First-principles data

| formula | space group | system | method | remark | result |
|---|---|---|---|---|---|
| gas-phase reaction Ta(NtBu)H(NEtMe)2 → Ta(NtBu)(NEtMe) + HNEtMe | - | - | PBE0-D3(BJ) | not checked against measurements | reaction enthalpy ΔH_r at T = 298 K 337.4 kJ/mol; ΔS(298 K, 1 bar) for the reaction 186 J/(mol K) |
| CCCH2CH(O)O + O → CCCHCH(O)O + OH reaction with all species adsorbed on W(110) | - | - | optB88-vdW//rev-vdW-DF2 | the same calculation in rev-vdW-DF2 missed its lab check | activation energy relative to the separately adsorbed reactants 2.25 eV |
| bare Mo(110) | - | surface Mo atom (bonded to H and 10 Mo, and to C of the adsorbate; level with the adsorbate-free surface's top heavy atom) beside the adsorbed product of the step ZnEt* → Zn* + Et* (earlier: ZnEt2 dissociates at its bond to Et), coverage 0.89 per nm² | PBEsol ΔSCF on r2SCAN+rVV10 geometries | its lab check passed, but had no case like this; the product may have lower forms | molybdenum 3d5/2 electron binding energy below the Fermi level after calibration against a single experimental peak 227.75 eV; Mo 3d5/2 binding energy shift relative to the substrate peak -0.14 eV |
| (2×1)-reconstructed Si(100) carrying one H on every dimer atom | - | etch step (*Ge)(*Si)(*SiH)SiF + HF(g) → (*Ge)(*SiH)SiF2 + *SiH (HF breaking the Si-Si back bond; Ge in place of one of the site's Si neighbours), 1.18 nm² supercell | r2SCAN+rVV10 | - | r(Si–F) for the newly formed bond, product 1.60 angstrom; r(Si–H) for the newly formed bond, product 1.49 angstrom |
| a-InGaZnO (In:Ga:Zn = 3:2:1) | - | In atom (bonded to 5 O; 3.83 Å from the defect) at an O vacancy (charge +2; the missing O was bonded to 3 In and 1 Ga; nearest metals Ga at 2.1 Å, In at 2.3 Å, In at 2.4 Å, In at 2.8 Å and Zn at 2.9 Å) | r2SCAN | not checked against measurements; a learned potential made the glass; includes a lasting rearrangement of the glass; without the cell's charged background, about 0.2 eV higher per unit of positive charge; with the core hole its sign may differ | initial-state ΔBE(In 1s) vs. the In mean in the defect-free film 0.18 eV; In 1s binding energy shift in the initial-state approximation, relative to the same atom without the defect -0.10 eV |
| θ-CuAl2 asymmetric 31° (-5 -3 4)/(-3 2 1) GB with interstitial O | - | number 46 of 88 candidate sites, most stable first, ranked by a machine-learned force field, solute areal density 0.91 nm⁻² | LAK + Landauer transport | the same calculation in r2SCAN missed its lab check on pure metals' clean boundaries | excess specific resistance relative to the clean boundary 0.086 fΩ m²; ASR (area-specific resistance) 1.12 fΩ m²; mean probability of electron backscattering into the (-5 -3 4) grain for incidence from that grain 51.7 %; mean probability of electron backscattering into the (-3 2 1) grain for incidence from that grain 50.2 %; specific Landauer conductance (per unit area) 0.4554 ×10¹⁵ S/m² |
| AbC AcB-stacked antiparallel heterobilayer of SnS2 on HfS2 | - | stacking order: bottom → top, anions: uppercase, in-plane lattices: strained to match | HSE06 on r2SCAN+rVV10 geometries | not checked against measurements | zone-center VBM energy with the top-side vacuum level set to zero -7.059 eV; proportion of the valence-band-edge state localised in layer 1 from the bottom 99 %; proportion of the valence-band-edge state localised in layer 2 from the bottom 1 %; CBM energy at the M point referenced to the top-surface vacuum level -4.936 eV; share of the CBM partial charge density in layer 1 from the bottom 12 %; share of the CBM partial charge density in layer 2 from the bottom 88 % |
| a 7-layer stack of WS2 in AbA BcB CaC AbA BcB CaC AbA stacking | - | sites lettered from the bottom, anions in capitals | optB86b-vdW | not checked against measurements | in-plane lattice constant held at the single-layer value 3.168 angstrom; interlayer binding energy per interface 25.16 meV/Å²; electrostatic potential offset between vacuum plateaus (top minus bottom) -345.4 mV; vertical 2D polarization (up is positive) -3.058 pC/m |
| C | Fd-3m | substitutional selenium, ground-state configuration in each charge state | DD-r2SCAN | - | defect relaxation volume for q = 0 13.0 Å³; slope of the defect formation energy versus biaxial strain in the (001) plane (tensile positive) for charge state 0 -679 meV/%; minimum ∂E_form/∂ε over orientations, uniaxial tension along [110] with lateral relaxation, charge state 0 -453 meV/%; strain sensitivity of the defect formation energy under [110] uniaxial tensile stress, signed maximum over orientations (q = 0) -219 meV/% |
| scission of SiFI3* into SiFI2* and I* on the (011) face of IrSi terminated by Si (axes b < a < c) | - | - | harmonic transition-state theory on RPBE//rev-vdW-DF2 | no saddle, as the path falls straight to the products | log10(k_rev/s⁻¹) at 300 °C, per site at unit coverages -3.7; log10 of the reactive sticking probability at 300 °C -8.4 |
| a-InGaZnO (In:Ga:Zn = 1:3:2) | - | Zn atom (bonded to 5 O at 1.93 to 2.47 Å), defect-free quenched configuration #3 | LAK on r2SCAN geometries | such values missed their lab check; a learned potential made the glass | ⁶⁷Zn quadrupole coupling C_Q (eQV_zz/h) 22.1 MHz |
| monoclinic HfO2 | P21/c | beryllium substitutional on hafnium, total magnetic moment 0 μB for q = 0 and 1 μB for q = -1, metastable configuration at q = 0 | HSE06 | it has rearranged away from the named sites; the same atoms are lower as another defect; one charge is never the lowest (negative U); such values missed their lab check | effective vibrational energy ħΩ of the charge 0 state along the 0/-1 configuration coordinate 48 meV; effective vibrational energy ħΩ of the charge -1 state along the 0/-1 configuration coordinate 32 meV |